Task: estimate the BLYP result for Sn4Ge7Si (P3m1, trigonal) (under biaxial strain of -3% in the (0001) plane) (remark: doubtful).
Answer: energy relative to the unstrained structure 16.44 meV per atom